- orthorhombic Y3Ni2Si2 (Immm), (100) surface plane, film 6.0 angstroms in thickness: HSE06 calculated band gap Eg 0.00 eV
- monoclinic RbTlIn2I2Cl2 (P2/m): PBEsol calculated band gap Eg 1.72 eV
- triclinic CuAg3Zn2Sn2S8 (P1): HSE06 calculated band gap Eg 0.98 eV
- tetragonal BeCdSn2As4 (I-4), (100) surface plane, film 14.5 angstroms in thickness: optPBE-vdW calculated band gap Eg 0.80 eV